{"compound": "HfO4V", "space_group": "I41md", "method": "r2SCAN+U", "K/μ": 1.74, "speed of sound (longitudinal) [km/s]": 6.57, "speed of sound (transverse waves) [km/s]": 3.75, "mean sound speed [km/s]": 4.17, "Debye temp. [K]": 554, "glass limit of κ_lat [W m⁻¹ K⁻¹]": 1.6}
{"compound": "CaCu2O4", "space_group": "Pmna", "method": "DFT (r2SCAN)", "K/μ": 2.26, "speed of sound (longitudinal) [km/s]": 5.63, "speed of sound (transverse waves) [km/s]": 2.97, "mean sound speed [km/s]": 3.32, "Debye temp. [K]": 429, "glass limit of κ_lat [W m⁻¹ K⁻¹]": 1.2}
{"compound": "CoGe2Sc2", "space_group": "C2/m", "method": "DFT (r2SCAN)", "remark": "metallic, and in good metals electrons carry most of the heat", "K/μ": 1.62, "speed of sound (longitudinal) [km/s]": 5.93, "speed of sound (transverse waves) [km/s]": 3.45, "mean sound speed [km/s]": 3.83, "Debye temp. [K]": 444, "glass limit of κ_lat [W m⁻¹ K⁻¹]": 1.1}
{"compound": "Bi2LaY", "space_group": "R-3m", "method": "r2SCAN+rVV10", "remark": "metallic, and in good metals electrons carry most of the heat", "K/μ": 1.71, "speed of sound (longitudinal) [km/s]": 3.55, "speed of sound (transverse waves) [km/s]": 2.04, "mean sound speed [km/s]": 2.26, "Debye temp. [K]": 209, "glass limit of κ_lat [W m⁻¹ K⁻¹]": 0.41}
{"compound": "Fe2Pd6Ga", "space_group": "Fmmm", "method": "DFT (r2SCAN)", "remark": "metallic, and in good metals electrons carry most of the heat", "K/μ": 3.97, "speed of sound (longitudinal) [km/s]": 4.66, "speed of sound (transverse waves) [km/s]": 2.02, "mean sound speed [km/s]": 2.28, "Debye temp. [K]": 279, "glass limit of κ_lat [W m⁻¹ K⁻¹]": 0.82}
{"compound": "O2SSr2TeZn2", "space_group": "P3m1", "method": "DFT (r2SCAN)", "K/μ": 2.00, "speed of sound (longitudinal) [km/s]": 4.51, "speed of sound (transverse waves) [km/s]": 2.47, "mean sound speed [km/s]": 2.75, "Debye temp. [K]": 296, "glass limit of κ_lat [W m⁻¹ K⁻¹]": 0.68}
{"compound": "V4W3", "space_group": "I4/mmm", "method": "DFT (r2SCAN)", "remark": "metallic, and in good metals electrons carry most of the heat", "K/μ": 5.24, "speed of sound (longitudinal) [km/s]": 4.94, "speed of sound (transverse waves) [km/s]": 1.93, "mean sound speed [km/s]": 2.19, "Debye temp. [K]": 268, "glass limit of κ_lat [W m⁻¹ K⁻¹]": 0.83}
{"compound": "Ga5NiU", "space_group": "P4/mmm", "method": "DFT (r2SCAN)", "remark": "metallic, and in good metals electrons carry most of the heat", "K/μ": 1.55, "speed of sound (longitudinal) [km/s]": 4.62, "speed of sound (transverse waves) [km/s]": 2.72, "mean sound speed [km/s]": 3.02, "Debye temp. [K]": 347, "glass limit of κ_lat [W m⁻¹ K⁻¹]": 0.84}
{"compound": "C14H18Cl2N6O6Pd", "space_group": "P-1", "method": "r2SCAN+rVV10", "K/μ": 2.54, "speed of sound (longitudinal) [km/s]": 3.27, "speed of sound (transverse waves) [km/s]": 1.66, "mean sound speed [km/s]": 1.86, "Debye temp. [K]": 256, "glass limit of κ_lat [W m⁻¹ K⁻¹]": 0.78}
{"compound": "In2Mg8Sn", "space_group": "C2/m", "method": "DFT (r2SCAN)", "remark": "metallic, and in good metals electrons carry most of the heat", "K/μ": 2.25, "speed of sound (longitudinal) [km/s]": 4.44, "speed of sound (transverse waves) [km/s]": 2.35, "mean sound speed [km/s]": 2.62, "Debye temp. [K]": 276, "glass limit of κ_lat [W m⁻¹ K⁻¹]": 0.64}
{"compound": "C12H8FeN10", "space_group": "C2/m", "method": "r2SCAN+rVV10", "K/μ": 4.47, "speed of sound (longitudinal) [km/s]": 4.01, "speed of sound (transverse waves) [km/s]": 1.66, "mean sound speed [km/s]": 1.88, "Debye temp. [K]": 252, "glass limit of κ_lat [W m⁻¹ K⁻¹]": 0.82}
{"compound": "UWB4", "space_group": "Cmmm", "method": "DFT (r2SCAN)", "remark": "metallic, and in good metals electrons carry most of the heat", "K/μ": 1.17, "speed of sound (longitudinal) [km/s]": 6.50, "speed of sound (transverse waves) [km/s]": 4.10, "mean sound speed [km/s]": 4.52, "Debye temp. [K]": 612, "glass limit of κ_lat [W m⁻¹ K⁻¹]": 1.7}